Q: What does RPBE//r²SCAN+rVV10 give for the reaction SiH2CH3* + H* → SiH2* + CH4(g) (elimination from an adsorbed fragment; the group's CH3 leaves with the other site's H) at two neighbouring rebonded atoms at a step's foot (Si-SiH2CH3 and Si-H) on Si(001)-(2×1) with SB steps having rebonded edges and H passivation away from the reaction site (surface supercell of 4.73 nm²) (remark: not checked against measurements; other bonds change too; the path's product lies well above the lowest)?
A: The reverse reaction barrier relative to the adsorbed product state is 1.63 eV.

Q: What does HISS give for a near-interface Si dangling bond with three O neighbours in SiO₂/Si(001) (model 4) (3.3 Å into the amorphous SiO2 from interface 1, total charge 0, reaction: Si• + H2O → Si-OH + H) (remark: one path at one site in one model; the bonds that change differ from those named; a higher saddle may be missing; only one step of a longer route, starting from an intermediate; not checked against measurements)?
A: The reverse reaction barrier is 0.95 eV.

Task: estimate the RPBE//r²SCAN+rVV10 result for the reaction Si2H6(g) → SiH3* + SiH3* (dissociative adsorption; SiH3 goes to the Al adatom and SiH3 to the Al rest atom) at an adatom and the nearest rest atom (bare Al and bare Al) on clean AlN(0001)-(2×2) surface with Al adatoms (simulation cell of area 1.00 nm²) (remark: r2SCAN+rVV10 missed its lab check on barriers; one fragment hasn't reached its own site; other bonds change too; the product isn't quite the equation's; the saddle may be that of another motion).
Answer: activation barrier for the reverse reaction 1.10 eV

Task: estimate the HSE result for a Si dangling bond back-bonded to three C atoms near the SiO₂/4H-SiC(1-100) interface (0.2 Å into the 4H-SiC from interface 1, total charge 0, reaction: Si• + H2O → Si-OH + H) (remark: one path at one site in one model; the products have a lower arrangement; not checked against measurements).
Answer: reverse reaction barrier 0.65 eV and ΔE_rxn 0.60 eV

Q: What does r²SCAN give for an As dangling bond with one As, one Ga and one In back-bond near the Al₂O₃/As-terminated In₀.₅Ga₀.₅As(001) interface (1.4 Å into the In0.5Ga0.5As from interface 2, the lower As-terminated (001) face of In0.5Ga0.5As against Al2O3, total charge 0, reaction: among the atoms of As-Cl + H2O, a step that breaks As-Cl, Al-O, Al-O and O-H and forms As-O, O-H, O-Al, Al-Cl and Al-O) (remark: one path at one site in one model; a more direct path may be much lower; an end point may not be fully relaxed; the climb out of an intermediate well exceeds this barrier; more than one step, with one saddle converged; not checked against measurements)?
A: The reverse reaction barrier is 0.44 eV.

Q: What does HSE06-D3(BJ)//r²SCAN+rVV10 with a ωB97M-V cluster correction give for the reaction GaMe3 → GaMe2* + Me* (dissociative adsorption) on bare, siloxane-bridged (0001) surface of α-quartz SiO₂ (simulation cell of area 1.44 nm²) (remark: r2SCAN+rVV10 missed its lab check on barriers; another bond may react more easily; may be largely strain)?
A: The activation barrier for the reverse reaction is 0.25 eV.

Task: estimate the rev-vdW-DF2//r²SCAN+rVV10 result for the etch step (*N)2(*NH)SiCl + HF(g) → (*N)(*NH)SiClF + *NH (HF breaking the Si-N back bond (to *N)) on β-Si₃N₄(0001) with 6.0 × 10¹⁴ NH₂/cm² and 6.0 × 10¹⁴ NH/cm² (in-plane cell area of 1.50 nm²) (remark: r2SCAN+rVV10 missed its lab check on barriers; a higher saddle may lie on the way; the saddle covers only a later part of the step; the saddle covers only part of the step).
Answer: reverse barrier height 0.54 eV

Task: estimate the RPBE result for regular network Hf-O bond near the interface of a-SiO₂ with an a-HfO₂ overlayer (2.1 Å into the amorphous HfO2 from interface 1, total charge 0, reaction: among the atoms of Hf-O + NH3, a step that breaks Hf-O, Hf-O, Hf-O, Hf-O, Hf-O, Hf-O, Hf-O and N-H and forms Hf-O, Hf-N, Hf-O and O-H) (remark: one path at one site in one model; a more direct path may be much lower; an end point may not be fully relaxed; the climb out of an intermediate well exceeds this barrier; more than one step, with one saddle converged; not checked against measurements).
Answer: reverse reaction barrier 0.02 eV

Q: What does RPBE//r²SCAN+rVV10 give for the reaction O-H* + Ga2Cl6 → O-Ga2Cl5* + HCl (first ligand exchange) on OH-terminated α-Al₂O₃(0001) with a bridging-OH coverage of 15.3 per nm² (surface supercell of 1.37 nm²) (remark: r2SCAN+rVV10 missed its lab check on barriers; a barrierless path may exist; a higher saddle may lie on the way; other bonds change too)?
A: The reverse reaction barrier relative to the adsorbed product state is 0.60 eV.